First-principles data

Formula, Symmetry, System, Theory, Remark, Energy of defect formation with the Fermi level at the gap centre [eV]
BiS2Tl, R-3m, "F substitutional on S, at the allowed chemical potentials that minimize its formation energy", r²SCAN+rVV10 with HSE06 band edges, -, 0.33
KNaNdO5Ta, P4/nmm, "F substitutional on O, lattice site 8j, frac. coords. 0.02 0.02 0.67, grown under conditions where the defect forms most readily", r²SCAN with HSE06 band edges, further charges may be stable, -0.68